DFT results

Formula	Space group	System	Method	Energy cost of the most favourable interchange of two atoms of different species [eV]
Cu2Sb-type MnAlGe	P4/nmm	elements: metals	r2SCAN	0.58
B20 iron monosilicide	-	elements: metals	r2SCAN	2.29
Co2NbGa	Fm-3m	elements: metals	r2SCAN	2.20
TiMnIr2	Fm-3m	elements: metals	r2SCAN	0.59
CuInZrS3	Cmcm	elements: metals	r2SCAN+rVV10	2.11
Y3Ir3Si	C2/m	-	r2SCAN	1.43
In2SbSe2	P-3m1	elements: metals	r2SCAN+rVV10	2.73
BaBi4Ti4O15 (barium bismuth titanate)	Cmc21	elements: metals	r2SCAN+U	0.13